Calculated properties

Formula  Space group  Functional  Remark  Result
orthorhombic C4 K1 La1 N8 Si1  P2₁2₁2  DFT-r2SCAN  signs depend on the cell's orientation  piezoelectric modulus e14 0.00 C/m²; piezoelectric modulus e25 0.01 C/m²; piezoelectric modulus e36 -0.12 C/m²
tetragonal Ag1 Cu2 P1 S4  I4̄2m  DFT-r2SCAN  signs depend on the cell's orientation  piezoelectric modulus e14 -0.36 C/m²; piezoelectric modulus e36 -0.14 C/m²